[LDA] gallium(III) arsenide (GaAs), (10-10)-oriented slab, ~10 Å thick, outermost As replaced by Sb: calculated band-gap energy = 0.16 eV